First-principles data

The reaction N-H* + Si2Cl6 → N-Si(SiCl3)Cl2* + HCl (first ligand exchange; SiCl3 = trichlorosilyl) on β-Si<sub>3</sub>N<sub>4</sub> (0001) surface with NH<sub>2</sub> and NH densities of 6.0 and 6.0 nm⁻², respectively (slab model with a 1.50 nm² lateral cell) was studied in transition-state theory on rev-vdW-DF2//r2SCAN+rVV10 (remark: r2SCAN+rVV10 missed its lab check on barriers), where its log10 of the number of barrier crossings per second per free site from the gas at 1 Torr, 100 °C equals 0.3, its log10 of the number of barrier crossings per second per free site from the gas at 1 Torr, 200 °C equals 0.1, its log10 of the number of barrier crossings per second per free site from the gas at 1 Torr, 300 °C equals -0.1, its log10 of the number of barrier crossings per second per free site from the gas at 1 Torr, 400 °C equals -0.2, its log10 of the rate constant in s⁻¹ from the adsorbed state at 100 °C equals 5.7 and its log10 of the rate constant in s⁻¹ from the adsorbed state at 200 °C equals 7.2.
Within transition-state theory on rev-vdW-DF2//r2SCAN+rVV10, the etch step (*Si)Si(OH)3 + HF(g) → *SiH + SiF(OH)3(g) (HF breaking the last Si-Si back bond; once the site has reacted with 2 H2O) on Si(100) 2×1 with both atoms of every dimer bearing one H (periodic surface cell, 1.18 nm² in area) (remark: r2SCAN+rVV10 missed its lab check on barriers) is found to have a common logarithm of the reaction frequency per free site in s⁻¹ at 25 °C, gas supplied at 1 Torr of -12.9, a common logarithm of the reaction frequency per free site in s⁻¹ at 250 °C, gas supplied at 1 Torr of -6.2, a common logarithm of the reaction frequency per free site in s⁻¹ at 600 °C, gas supplied at 1 Torr of -2.5, a log10 of the rate constant (s⁻¹) from the adsorbed state at 25 °C of -9.6, a log10 of the rate constant (s⁻¹) from the adsorbed state at 250 °C of -0.1 and a log10 of the rate constant (s⁻¹) from the adsorbed state at 600 °C of 5.0.
The etch step (*O)3Si(CH3) + HF(g) → (*O)3SiF + CH4(g) (HF replacing CH3) on a-SiO<sub>2</sub> with 4.1 Si-CH<sub>3</sub> groups/nm² (Si site, reactant r(Si-O) = 1.61, 1.64, 1.66 Å and r(Si-C) = 1.84 Å, rupture of the 1.84 Å bond, A<sub>cell</sub> = 1.45 nm²) was studied in transition-state theory on HSE06-D3(BJ)//r2SCAN+rVV10 with a CCSD(T) cluster correction (remark: r2SCAN+rVV10 missed its lab check on barriers; may include the release of crowding strain; one patch of a glass that a learned potential made; one site of one small amorphous model), where its decadic logarithm of the barrier-crossing frequency per vacant site in s⁻¹ from the gas at 1 Torr and 25 °C equals -28.8, its decadic logarithm of the barrier-crossing frequency per vacant site in s⁻¹ from the gas at 1 Torr and 250 °C equals -15.4, its decadic logarithm of the barrier-crossing frequency per vacant site in s⁻¹ from the gas at 1 Torr and 600 °C equals -8.2, its log10 of the rate constant in s⁻¹ for reaction from the adsorbed state at 25 °C equals -25.1, its log10 of the rate constant in s⁻¹ for reaction from the adsorbed state at 250 °C equals -9.4 and its log10 of the rate constant in s⁻¹ for reaction from the adsorbed state at 600 °C equals -1.0.
Within transition-state theory on HSE06-D3(BJ)//r2SCAN+rVV10, the reaction SiH2Cl2(g) → SiH2Cl* + Cl* (dissociative adsorption; SiH2Cl goes to the Ge atom and Cl to the Si atom) at the two atoms of one dimer (bare Si and bare Ge) on 2×1-reconstructed Si(001), otherwise H-terminated (slab model with a 2.36 nm² lateral cell) (remark: r2SCAN+rVV10 missed its lab check on barriers) is found to have a log10 of the number of barrier crossings per second per free site from the gas at 1 Torr, 400 °C of 3.7, a log10 of the number of barrier crossings per second per free site from the gas at 1 Torr, 600 °C of 3.2, a log10 of the number of barrier crossings per second per free site from the gas at 1 Torr, 800 °C of 2.9, a log10 of the number of barrier crossings per second per free site from the gas at 1 Torr, 1000 °C of 2.7, a log10 of the rate constant in s⁻¹ from the adsorbed state at 400 °C of 10.9 and a log10 of the rate constant in s⁻¹ from the adsorbed state at 600 °C of 11.1.
Within transition-state theory on RPBE//r2SCAN+rVV10, the etch step (*Ge)SiHF2 + H2O(g) → *GeH + SiHF2(OH)(g) (H2O breaking the last Si-Ge back bond) on Ge(111) surface with each topmost Ge atom bonded to one H atom (simulation box with 1.25 nm² in-plane area) (remark: r2SCAN+rVV10 missed its lab check on barriers) is found to have a decadic logarithm of the barrier-crossing frequency per vacant site in s⁻¹ from the gas at 1 Torr and 25 °C of -18.6, a decadic logarithm of the barrier-crossing frequency per vacant site in s⁻¹ from the gas at 1 Torr and 250 °C of -9.9 and a decadic logarithm of the barrier-crossing frequency per vacant site in s⁻¹ from the gas at 1 Torr and 600 °C of -5.2.
Within transition-state theory on RPBE//r2SCAN+rVV10, the etch step CF4(g) → CF3 (on 1 O and 1 Ti) + F (on 1 Ti) (CF4 breaking its C-F bond) on bare r-TiO<sub>2</sub>(110) (r = rutile) (periodic surface cell, 1.15 nm² in area) (remark: not checked against measurements; sensitive to the slab's thickness) is found to have a common logarithm of the reaction frequency per free site in s⁻¹ at 25 °C, gas supplied at 1 Torr of -44.4, a common logarithm of the reaction frequency per free site in s⁻¹ at 250 °C, gas supplied at 1 Torr of -24.3 and a common logarithm of the reaction frequency per free site in s⁻¹ at 600 °C, gas supplied at 1 Torr of -13.3.
The reaction Si2H6(g) → SiH3* + SiH3* (dissociative adsorption) at the two atoms of one dimer (bare Si and bare Si) on H-passivated Si<sub>0.75</sub>Ge<sub>0.25</sub>(001)-2×1, except at the reaction site (slab model with a 2.41 nm² lateral cell) was studied in transition-state theory on r2SCAN+rVV10 (remark: this method missed its lab check on barriers; one random arrangement of the alloy), where its log10 of the number of barrier crossings per second per free site from the gas at 1 Torr, 400 °C equals 1.0, its log10 of the number of barrier crossings per second per free site from the gas at 1 Torr, 600 °C equals 1.2, its log10 of the number of barrier crossings per second per free site from the gas at 1 Torr, 800 °C equals 1.4, its log10 of the number of barrier crossings per second per free site from the gas at 1 Torr, 1000 °C equals 1.5, its log10 of the rate constant in s⁻¹ from the adsorbed state at 400 °C equals 9.0 and its log10 of the rate constant in s⁻¹ from the adsorbed state at 600 °C equals 9.8.
Within transition-state theory on RPBE//r2SCAN+rVV10, the reaction CH4(g) + H* → CH3* + H2(g) (exchange with a surface group; the two bonds swap partners) at a surface Si atom at a step's edge on stepped H-terminated 4H-SiC(000-1) surface with bilayer-high steps (slab model with a 2.62 nm² lateral cell) (remark: not checked against measurements) is found to have a log10 of the number of barrier crossings per second per free site from the gas at 1 Torr, 1100 °C of -9.9, a log10 of the number of barrier crossings per second per free site from the gas at 1 Torr, 1350 °C of -7.7 and a log10 of the number of barrier crossings per second per free site from the gas at 1 Torr, 1600 °C of -6.1.
The reaction AsH3(g) → AsH2* + H* (dissociative adsorption; AsH2 goes to the Si atom and H to the Sb atom) at the two atoms of one dimer (bare Si and bare Sb) on clean Si(001)-(2×1) surface (slab model with a 2.36 nm² lateral cell) was studied in transition-state theory on r2SCAN+rVV10 (remark: this method missed its lab check on barriers; a barrierless path may exist; a lower path may exist), where its log10 of the number of barrier crossings per second per free site from the gas at 1 Torr, 400 °C equals 0.8, its log10 of the number of barrier crossings per second per free site from the gas at 1 Torr, 600 °C equals 1.4, its log10 of the number of barrier crossings per second per free site from the gas at 1 Torr, 800 °C equals 1.8 and its log10 of the number of barrier crossings per second per free site from the gas at 1 Torr, 1000 °C equals 2.1.
Within transition-state theory on RPBE//r2SCAN+rVV10, the ligand transfer F* + GeCl4 → Cl* + GeFCl3, which hands Cl to a top In atom (originally bonded to 6 F) on (01-12) InF<sub>3</sub> (periodic surface cell, 1.17 nm² in area) (remark: r2SCAN+rVV10 missed its lab check on barriers; this method's largest rise lies between other states) is found to have a common logarithm of the reaction frequency per free site in s⁻¹ at 150 °C, gas supplied at 1 Torr of -8.0, a common logarithm of the reaction frequency per free site in s⁻¹ at 250 °C, gas supplied at 1 Torr of -6.3 and a common logarithm of the reaction frequency per free site in s⁻¹ at 350 °C, gas supplied at 1 Torr of -5.1.
Within transition-state theory on RPBE//r2SCAN+rVV10, the reaction O-AlMe(OiPr)* + H2O → O-Al(OH)(OiPr)* + CH4 (co-reactant's ligand exchange; following O-H* + AlMe2(OiPr) → O-AlMe(OiPr)* + CH4; the grafted Al is bonded to two O of the surface) on amorphous InGaZnO<sub>4</sub> with 6.9 OH/nm² (slab model with a 1.16 nm² lateral cell) (remark: r2SCAN+rVV10 missed its lab check on barriers; one patch of a glass that a learned potential made) is found to have a log10 of the number of barrier crossings per second per free site from the gas at 1 Torr, 100 °C of -9.3, a log10 of the number of barrier crossings per second per free site from the gas at 1 Torr, 200 °C of -6.9, a log10 of the number of barrier crossings per second per free site from the gas at 1 Torr, 300 °C of -5.4, a log10 of the number of barrier crossings per second per free site from the gas at 1 Torr, 400 °C of -4.3, a log10 of the rate constant in s⁻¹ from the adsorbed state at 100 °C of -0.9 and a log10 of the rate constant in s⁻¹ from the adsorbed state at 200 °C of 1.9.
The reaction O-MoCl4* + H2O → O-MoCl3(OH)* + HCl (co-reactant's ligand exchange; following O-H* + MoCl5 → O-MoCl4* + HCl; the grafted Mo is bonded to two O of the surface) on hydroxylated monoclinic HfO<sub>2</sub>(-111) with 2.3 terminal and 2.3 bridging OH/nm² (slab model with a 1.31 nm² lateral cell) was studied in transition-state theory on ωB97M-V//r2SCAN+rVV10 (remark: r2SCAN+rVV10 missed its lab check on barriers; a higher saddle may lie on the way; the barrier may be largely the molecule's release from another site), where its log10 of the number of barrier crossings per second per free site from the gas at 1 Torr, 300 °C equals -5.2, its log10 of the number of barrier crossings per second per free site from the gas at 1 Torr, 400 °C equals -4.1, its log10 of the rate constant in s⁻¹ from the adsorbed state at 100 °C equals -14.8, its log10 of the rate constant in s⁻¹ from the adsorbed state at 200 °C equals -8.9, its log10 of the rate constant in s⁻¹ from the adsorbed state at 300 °C equals -5.1 and its log10 of the rate constant in s⁻¹ from the adsorbed state at 400 °C equals -2.4.